{"compound": "cubic PdSe2", "space_group": "Pa-3, #205", "system": "substitutional phosphorus impurity at the selenium site (P_{Se}), substituted fraction x = 1/16", "method": "PBE", "density of states N(E) averaged over approximately EF ± 0.4 eV [states/eV per atom]": 0.556}
{"compound": "trigonal AlGa5N4P2", "space_group": "P3m1, #156", "system": "neutral native nitrogen interstitial (N_{i}), simulation box of 36 atoms", "method": "PBE", "remark": "doubtful", "density of states N(E) averaged over approximately EF ± 0.4 eV [states/eV per atom]": 0.124}
{"compound": "orthorhombic MoWGe2Si2", "space_group": "Amm2, #38", "method": "PW91", "density of states N(E) averaged over approximately EF ± 0.4 eV [states/eV per atom]": 0.199}
{"compound": "orthorhombic ZnPd2", "space_group": "Pnma, #62", "system": "neutral palladium vacancy (V_{Pd}) (site 1 of 2), simulation box of 24 atoms", "method": "PBE", "density of states N(E) averaged over approximately EF ± 0.4 eV [states/eV per atom]": 0.367}
{"compound": "E-phase NiTiSi", "method": "PBE", "density of states N(E) averaged over approximately EF ± 0.4 eV [states/eV per atom]": 0.525}
{"compound": "hexagonal CrMoC2", "space_group": "P63/mmc, #194", "system": "neutral chromium vacancy (V_{Cr}), simulation box of 32 atoms", "method": "PBEsol", "density of states N(E) averaged over approximately EF ± 0.4 eV [states/eV per atom]": 0.465}
{"compound": "C15 Co2Ti", "system": "substitutional scandium impurity at the titanium site (Sc_{Ti}), with 25% scandium", "method": "PBE", "density of states N(E) averaged over approximately EF ± 0.4 eV [states/eV per atom]": 1.354}
{"compound": "monoclinic MoNbS2Se2", "space_group": "Pm, #6", "method": "rVV10", "density of states N(E) averaged over approximately EF ± 0.4 eV [states/eV per atom]": 0.568}
{"compound": "Mo3WSe2Te6", "system": "neutral tungsten on the tellurium site (W_{Te}) (site 3 of 6) in a sheet, simulation box of 24 atoms", "method": "rVV10", "density of states N(E) averaged over approximately EF ± 0.4 eV [states/eV per atom]": 0.377}
{"compound": "CSi3", "space_group": "P3m1", "system": "B substituting for Si (site 6 of 6), 1 in 24", "method": "PBEsol", "remark": "doubtful: the average over energy may be far from the value at the Fermi level itself, and can even change the other way", "density of states N(E) averaged over approximately EF ± 0.4 eV [states/eV per atom]": 0.135}
{"compound": "orthorhombic ScHfB4", "space_group": "Immm, #71", "method": "r²SCAN", "density of states N(E) averaged over approximately EF ± 0.4 eV [states/eV per atom]": 0.179}
{"compound": "trigonal Sn3Ag5Co4", "space_group": "P3m1, #156", "method": "PBE", "density of states N(E) averaged over approximately EF ± 0.4 eV [states/eV per atom]": 0.765, "spin polarization near the Fermi level [%]": -50.68, "largest on-site spin moment [μ_B]": 1.745}
{"compound": "trigonal Si2CGe", "space_group": "P3m1, #156", "system": "neutral silicon vacancy (V_{Si}) (site 2 of 4), simulation box of 32 atoms", "method": "GFN1-xTB (tight binding)", "density of states N(E) averaged over approximately EF ± 0.4 eV [states/eV per atom]": 0.185}
{"compound": "rhombohedral GaCuGe2O6", "space_group": "R3, #146", "method": "r2SCAN+SOC", "density of states N(E) averaged over approximately EF ± 0.4 eV [states/eV per atom]": 0.087}
{"compound": "Mo6GaAl", "space_group": "Pm-3", "system": "neutral Ga vacancy, 32-atom cell", "method": "PBEsol", "density of states N(E) averaged over approximately EF ± 0.4 eV [states/eV per atom]": 0.471}
{"compound": "monoclinic Sn2Hf2S3Te4Se", "space_group": "Pm, #6", "method": "PBE+D3(BJ)", "density of states N(E) averaged over approximately EF ± 0.4 eV [states/eV per atom]": 0.303, "mixing energy relative to Hf2Sn2S3Se5 and Hf2Sn2S3Te5 in the Pm structure [meV per atom]": -12.42}
{"compound": "FeIn2O4", "space_group": "Fd-3m", "method": "PBE", "remark": "doubtful", "density of states N(E) averaged over approximately EF ± 0.4 eV [states/eV per atom]": 0.429, "spin polarization near the Fermi level [%]": -94.01}
{"compound": "orthorhombic Co2Mn2N", "space_group": "Cmmm, #65", "method": "PBEsol", "density of states N(E) averaged over approximately EF ± 0.4 eV [states/eV per atom]": 0.826, "spin polarization near the Fermi level [%]": 17.33, "largest on-site spin moment [μ_B]": 2.073}
{"compound": "trigonal TiHfSe4", "space_group": "P-3m1, #164", "system": "substitutional chlorine impurity at the selenium site (Cl_{Se}) (next to 3 Hf), with 25% chlorine", "method": "LAK", "density of states N(E) averaged over approximately EF ± 0.4 eV [states/eV per atom]": 0.427}
{"compound": "rhombohedral BiInAg2Li4", "space_group": "R3m, #160", "system": "neutral silver vacancy (V_{Ag}) (next to 1 Bi, 3 In and 10 Li), simulation box of 32 atoms", "method": "r²SCAN", "density of states N(E) averaged over approximately EF ± 0.4 eV [states/eV per atom]": 0.254}
{"compound": "SrIrP", "space_group": "P213", "method": "r2SCAN+rVV10", "density of states N(E) averaged over approximately EF ± 0.4 eV [states/eV per atom]": 0.230}
{"compound": "hexagonal CSi5", "space_group": "P-6m2, #187", "system": "substitutional boron impurity at the silicon site (B_{Si}) (site 1 of 5), with 10% boron", "method": "PBEsol", "density of states N(E) averaged over approximately EF ± 0.4 eV [states/eV per atom]": 0.183}
{"compound": "rock salt GeC", "space_group": "Fm-3m, #225", "method": "r2SCAN+rVV10", "remark": "doubtful", "density of states N(E) averaged over approximately EF ± 0.4 eV [states/eV per atom]": 0.308}
{"compound": "tetragonal Pb4C3Ge", "space_group": "P-4m2, #115", "system": "substitutional boron impurity at the carbon site (B_{C}) (site 1 of 2), with 16.7% boron", "method": "r²SCAN", "remark": "doubtful: the average over energy may be far from the value at the Fermi level itself, and can even change the other way", "density of states N(E) averaged over approximately EF ± 0.4 eV [states/eV per atom]": 0.154}
{"compound": "VHf2NbC4", "space_group": "Pmmm", "system": "N substituting for C (next to 4 Hf and 2 V), 6.25% N", "method": "vdW-DF-cx", "density of states N(E) averaged over approximately EF ± 0.4 eV [states/eV per atom]": 0.351}
{"compound": "Zr3TiN4", "space_group": "P4/mmm", "system": "under +0.75% of biaxial strain in the (001) plane", "method": "PBEsol", "density of states N(E) averaged over approximately EF ± 0.4 eV [states/eV per atom]": 0.392}
{"compound": "monoclinic Al8Pd4Th", "space_group": "C2/m, #12", "method": "optB88-vdW", "density of states N(E) averaged over approximately EF ± 0.4 eV [states/eV per atom]": 0.344}
{"compound": "cubic Rh3Hf", "space_group": "Pm-3m, #221", "system": "substitutional zirconium impurity at the hafnium site (Zr_{Hf}), substituted fraction x = 1/8", "method": "PBE", "density of states N(E) averaged over approximately EF ± 0.4 eV [states/eV per atom]": 0.909}
{"compound": "trigonal Pt3S2Se4", "space_group": "P-3m1, #164", "system": "neutral hydrogen in an interstitial position (H_{i}), simulation box of 36 atoms", "method": "PBE", "density of states N(E) averaged over approximately EF ± 0.4 eV [states/eV per atom]": 0.238}
{"compound": "ZrTiN2", "space_group": "C2/m", "method": "BLYP", "density of states N(E) averaged over approximately EF ± 0.4 eV [states/eV per atom]": 0.420}
{"compound": "hexagonal Ti2SiGe", "space_group": "P-6m2, #187", "system": "neutral titanium vacancy (V_{Ti}), simulation box of 36 atoms", "method": "r²SCAN", "density of states N(E) averaged over approximately EF ± 0.4 eV [states/eV per atom]": 0.481}
{"compound": "NbWS3Se", "space_group": "P3m1", "system": "Bi substituting for Nb, 1 in 4", "method": "GFN1-xTB (tight binding)", "density of states N(E) averaged over approximately EF ± 0.4 eV [states/eV per atom]": 0.520}